First-principles data

At the HSE06 (partly with r²SCAN force constants) + T-matrix and Boltzmann transport level, Fe on C's site in 3C-SiC [F-43m] (neutral, Fe relaxed off the site, like an interstitial beside a vacancy) (remark: the same calculation in r2SCAN missed its lab check; may not be converged in the phonon mesh; rough, as it's largely extrapolated to long waves; from a small supercell, whose images affect the defect strongly) shows a κ_lat(300 K) at a defect concentration of 1×10²¹ cm⁻³ of 66.9 W/(m K).